monoclinic ZnGaInO4 (P2/m), point defect Ag(Ga), cation-ordered phase, lowest-total-energy configuration at each defect charge | HSE06 hybrid DFT (remark: not checked against measurements) | relaxation volume (charge -1, Fermi level at the valence band top) 8.8 Å³ | relaxation volume (charge -1, Fermi level at the conduction band bottom) 5.1 Å³
amorphous SiO2 with 4.1 OH per nm², reaction [C2H2N3]* + Hf(NMe2)4 → NMe2* + [C2H2N3]Hf(NMe2)3 (Hf(NMe2)4 = tetrakis(dimethylamido)hafnium) at a full inhibitor layer of 1,2,4-triazole (bound by triazole + OH* → C2H2N3* + H2O; 3.4 per nm²), 1.45 nm² cell | rev-vdW-DF2//r²SCAN+rVV10 (remark: not checked against measurements; one patch of a glass that a learned potential made; the slab has a lower form) | reaction energy (from the separated reactants to the adsorbed products) -1.57 eV | reaction energy (from the separated reactants to the separated products) -0.75 eV